Calculated properties

crystal, symmetry, system, method, remark, ⁹⁹Tc Fermi-contact hyperfine constant [MHz], ⁹⁹Tc dipolar hyperfine constant b (A∥ = a + 2b) [MHz]
bixbyite In2O3, Ia-3, "Tc on In's site, charge +3, spin 1/2, on the In site with 6 O at a mean 2.19 Å, about C2 symmetry, nucleus: Tc with 6 O at 1.78 to 2.18 Å, part of the defect and with the most spin", PBEsol on HSE06 geometries, "transition-metal guests' couplings missed their lab check; the orbital term is left out, and may be large", -219, -123